First-principles data

SevenNet-0 (machine-learned potential) predicts that rhombohedral Co3NiSi4 (R3, no. 146) (-1.5% [1-100] uniaxial strain) has an average volume per atom of 11 Å3/atom. r2SCAN+D3(BJ) gives γ-gallium selenide ((0001) plane strained biaxially by +2%) a mh* (harmonic average over directions) of 0.258 mₑ, a total energy per atom referenced to zero strain of 7.022 meV per atom and a half-trace of the in-plane stress tensor (compression negative) of 2.282 GPa. When GaSe (phase not stated) is measured, the hole mass is 0.5 m_e (density-of-states, approximate value, p-type, Hall constant). DFT-PBEsol gives monoclinic HfN4Nb2Ti (P2/m, no. 10) a lattice constant a of 5.335 Å, a length of lattice vector b of 3.079 Å, a lattice constant c of 5.383 Å, a calculated density of 9.317 g/cc, a mean nearest-neighbour distance of 2.161 Å and a conventional unit-cell parameter β of 109.3 °. rev-vdW-DF2 gives tetragonal CdGeO2 (P4/nmm, no. 129) an average volume per atom of 15 Å3/atom. PBE+U predicts that Sr5Fe2MoO10 (I4/mmm) has a ΔHf of -2.5 eV/atom. DFT-HSE06 predicts that orthorhombic CaO6SnSrTi (Pmmm, no. 47) (at a pressure of 10 GPa) has a calculated smallest valence-to-conduction band gap at the same k-point of 4.840 eV. DFT (LDA) gives a two-dimensional (2D) nanosheet of AsBiS3 (lattice parameters set to BiSbS3 values) an ionization potential of 6.4 eV. DFT-PBEsol gives tetragonal SeSn3Te2 (I4/mmm, no. 139) ([001]–[100] shear strain: +1.8%) a mean nearest-neighbour distance of 3.027 Å, a shortest center-to-vertex distance in the Se coordination polyhedron of 2.959 Å and a maximum distance from Se to its first-shell neighbors of 3.094 Å. SCAN gives orthorhombic ordered Sn0.5Ge0.5Se (Pmn21, no. 31) ((010) plane strained biaxially by +0.8%) a mh* (harmonic average over directions) of 0.238 mₑ. GLLB-SC predicts that monoclinic Pb2SSe2Zn (Cm, no. 8) (remark: doubtful) has a mh* (harmonic average over directions) of 0.495 mₑ. DFT-PBE predicts that orthorhombic C2Nb2STa2Te (Pmm2, no. 25) (+2% [010] uniaxial strain) has an electronic density of states near the Fermi level (within about 0.2 eV) of 0.314 states/eV per atom, a total energy per atom referenced to zero strain of 4.623 meV per atom and a uniaxial tensile stress (negative in compression) of 5.392 GPa. SCAN predicts that tetragonal CaLaSn6 (P4/mmm, no. 123) has an electronic density of states near the Fermi level (within about 0.2 eV) of 0.412 states/eV per atom.